- monoclinic La4As2SbBi (P2/m, No. 10): r2SCAN-L density of states within about 0.4 eV of the Fermi level 0.150 states/eV per atom
- MoCo8 (I4/mmm), (001) surface, 3.5 Å film: PBEsol+SOC (remark: doubtful) surface energy 3.01 J/m2
- Pt2TaSi3, film, in (010) orientation,, about 9 Å thick (on the ordered crystal's own axes), with V for the outermost Ta: PBEsol+DMFT calculated band gap 0.00 eV
- Hf10VSnSb4 (C2): optB86b-vdW density of states within about 0.4 eV of the Fermi level 0.818 states/eV per atom
- orthorhombic Al5Pt2Nb (Fmmm, No. 69): r2SCAN meta-GGA lattice constant a 5.759 Å, lattice constant b 5.762 Å, lattice constant c 14.75 Å, density 8.386 g/cm³, mean distance to the nearest neighbour 2.594 Å, mean distance from Nb to its 12 nearest neighbours 2.862 Å
- tetragonal V2LaSi2C (P4/mmm, No. 123), lead replacing silicon (Pb_{Si}), 1 in 8: PET-OMAD-S (machine-learned potential) substitution energy 1.77 eV
- monoclinic Nb3TaAsP3 (Cm, No. 8), neutral antisite arsenic on the niobium sublattice (As_{Nb}) (site 1 of 6), 32-atom cell, from the pure elements: vdW-DF3-opt1 (remark: doubtful: it includes the strain energy of another functional's geometry) formation energy 4.42 eV
- hexagonal InPd6Sb (P-6m2, No. 187): HSE06 hybrid DFT volume 16.0 Å³/atom
- RbLiWO4 (I-4), (100) surface, 11.5 Å film: DFT (PBEsol) ionization potential 6.74 eV
- Mg2Ag3In (Cmmm), neutral H interstitial, 36-atom cell: r2SCAN meta-GGA density of states within about 0.4 eV of the Fermi level 0.202 states/eV per atom
- monoclinic Sn3ZrTe7S (Pm, No. 6): HSE06+D3(BJ) (remark: doubtful: it includes the strain energy of another functional's geometry) energy of mixing from ZrSn3S8 and ZrSn3Te8 in the P2/m structure 16.63 meV/atom
- Bi6O3GeS5 (Cm), far pair: r2SCAN+rVV10 (remark: doubtful: the reference from which the result counts may be unsound) interaction energy of the pair (negative for attraction) -0.909 eV
- monoclinic Sr4Se3 (C2/m, No. 12): HSE06 hybrid DFT density of states within about 0.4 eV of the Fermi level 0.173 states/eV per atom
- orthorhombic BiIn2IrO8 (Cmmm, No. 65): DFT (PBEsol) (remark: not the ground state) density of states within about 0.4 eV of the Fermi level 0.282 states/eV per atom, spin polarisation near the Fermi level 11.42 %, shear modulus (Hill average) 63.54 GPa, Young's modulus (Hill average) 168.4 GPa, largest spin moment on one atom 0.661 μB, Poisson's ratio (Hill average) 0.325
- Bi2Sb4Se3Te6 (Cm), sheet, 1 layer: HSE12s calculated band gap 1.06 eV
- orthorhombic Al2CuAu6 (Fmmm, No. 69), (001)-oriented surface, 18.6 Å film: vdW-DF2 work function 4.66 eV
- tetragonal SnTiZr (I4/mmm, No. 139), (001)-oriented surface, 7.8 Å film: PBEsol+SOC density of states within about 0.2 eV of the Fermi level 1.428 states/eV per atom, largest spin moment on one atom 0.323 μB, largest orbital moment on one atom, in size 0.009 μB
- tetragonal Fe2YSiP (I4mm, No. 107), nickel replacing iron (Ni_{Fe}), 1 in 10: HSE06 hybrid DFT (remark: doubtful: it includes the strain energy of another functional's geometry) substitution energy -1.66 eV
- tetragonal Pt2CoCr (P4/mmm, No. 123): PBEsol+SOC (remark: doubtful) density of states within about 0.4 eV of the Fermi level 1.090 states/eV per atom, largest spin moment on one atom 2.538 μB, largest orbital moment on one atom, in size 0.082 μB
- 4H-ZnS (P63mc): BLYP hole mass (harmonic mean over directions) 0.418 m_e [measured: ZnS (phase not stated): hole mass = 0.59 m_e]
- tetragonal ordered W0.5Mo0.5Si (P4mm, No. 99), neutral antisite tungsten on the silicon sublattice (W_{Si}) (next to 2 Mo, 8 Si and 4 W), 32-atom cell: r2SCAN meta-GGA mean outward shift of the defect site's first shell of neighbours 0.031 Å, largest shift of a host atom 0.059 Å
- orthorhombic Ni2PtCo3Mn2 (Cmmm, No. 65): r2SCAN meta-GGA volume 12.2 Å³/atom
- monoclinic NbTa2Se6H3 (Cm, No. 8): PET-MAD-S 1.6+D3(BJ) (machine-learned potential) volume 16.8 Å³/atom
- ScInN2 (C2/c): HLE17 calculated widest gap near the Fermi level 1.972 eV, calculated gap between filled and empty levels 1.972 eV